Computed values

Crystal, Space group, Case, Theory, Remark, Change in the rigid work of separation per Pt atom (from the pure crystal's) [eV], Peak traction (in rigid separation) [GPa], Relative change in the peak traction (from the pure crystal's) [%]
hexagonal Ru (ruthenium metal), "P6₃/mmc, no. 194", "cleavage through a sheet of Pt on Ru sites in the (0001) plane, 3.95 Pt per nm² or 1 per 4 primitive cells of the plane, neutral cell, cut between atomic planes 2.13 Å apart", r2SCAN, not checked against measurements, -0.88, 37.3, -5.9